Computed values

compound, symmetry, system, method, theoretical band gap [eV]
silicon disulfide, #122, at 6 GPa, HSE06, 3.36